Simulation summary

1. ScAl3N4 (P-43m): PBEsol hole effective mass mh* harmonically averaged over directions 1.962 mₑ
2. O₈Si₃Ti (Cmmm), -2.4% biaxial strain in (100), no Poisson relaxation: PBEsol hole effective mass mh* harmonically averaged over directions 1.456 mₑ, energy difference ΔE with respect to the unstrained lattice 24.76 meV atom⁻¹, mean in-plane stress σ∥ (positive = tensile) -19.96 GPa
3. K₅LiS₆ (Amm2): PBE hole effective mass mh* harmonically averaged over directions 2.223 mₑ
4. K₂Se₅Sn₂ (C2/c), P = 1.5 GPa: PBEsol hole effective mass mh* harmonically averaged over directions 0.915 mₑ